| compound | space group | system | method | remark | A_iso(¹⁷⁷Hf) [MHz] | dipolar ¹⁷⁷Hf hyperfine coupling constant T (A∥ = a_iso + 2T) [MHz] |
|---|---|---|---|---|---|---|
| HfO2 | Pca21 | Sr on Hf's site next to interstitial H, charge 0, spin 1/2, about C1 symmetry, nucleus: Hf with 7 O at 2.01 to 2.26 Å, 2.08 Å from the atom with the most spin | DD-PBE0 on HSE06 geometries | this charge is never the stable one; the electron may be partly the host's own; the isotropic part lacks core polarization | -25.1 | -0.76 |